TaNbC₂ (P4/nmm), neutral Nb(Ta) center, 32-atom supercell by rev-vdW-DF2 => N(E) within ~0.4 eV of EF 0.345 states/eV per atom
Cd3ZnS2Te2 (P3m1), neutral Cd vacancy (site 3 of 3), 32-atom cell by DFT (PBEsol) (remark: doubtful) => net spin magnetization integrated over the cell 0.114 μB, max. atomic spin moment ms 0.021 μB
InPS₂Se₂ (C2), (100) face, 8.8 Å thick film by hybrid DFT (HSE06) => ionization potential 6.53 eV
BeZnGe2As4 (I-42m), (100) surface, 8.3 Å film by DFT (r2SCAN) => ⟨dNN⟩ 2.335 Å, geometric slab thickness excluding atomic radii 7.467 Å, shortest nearest-neighbor distance 2.252 Å
Zr₃GaN₂ (P6₃/mmc) by DFT (r2SCAN) => N(E) within ~0.4 eV of EF 0.411 states/eV per atom
KLiCrO₄ (I4̄) by hybrid DFT (HSE06) => calculated VBM–CBM gap 4.66 eV
CsHg₂GaTe₄ (I222) by DFT (PBEsol) => incompressibility 14 GPa
Cu₂La₂O₂SSe (P4mm) by DFT (r2SCAN) => average volume per atom 17.5 Å³ per atom
paramontroseite vanadium dioxide (Pnma) by HSE03 => max. atomic spin moment ms 0.885 μB
CoPdAu₂Ni₃ (Imm2) by DFT (PBEsol) => N(E) within ~0.4 eV of EF 1.292 states/eV per atom, spin polarisation of the electronic states near the Fermi level -58.96 %, max. atomic spin moment ms 1.847 μB, alloy formation enthalpy from the Imm2 parent compounds CoPd₃Ni₃ and CoAu₃Ni₃ 0.778 meV/atom
BaSr5N3H3 (P31m) by PET-OMAD-S (machine-learned potential) => enthalpy of formation -0.65 eV atom⁻¹
BaSr₂Mg₃O₆ (C2) by WC => CBM effective mass 0.38 m₀
RhTe₆I₃ (R3̄c), Ni(Rh) center, substitution level 1/4 by hybrid DFT (HSE06) (remark: doubtful) => calculated max. energy gap near EF 0.746 eV
Hf₄SnS₃Se₇ (P3m1), Nb(Hf) center (site 2 of 4), substitution level 1/12 by rVV10 (remark: doubtful: the moment doesn't fit the electron count, so bands are partly filled on this k-mesh) => net spin magnetization integrated over the cell 0.625 μB, max. atomic spin moment ms 0.387 μB
Al₂SiS (I4̄2d) by MS-PBEl => average volume per atom 22.0 Å³ per atom
KRhSe₂ (R3̄m) by DFT (r2SCAN) => lattice parameter a 3.854 Å, c 21.34 Å, mass per unit volume 5.443 g cm⁻³, ⟨dNN⟩ 2.709 Å, shortest nearest-neighbor distance 2.535 Å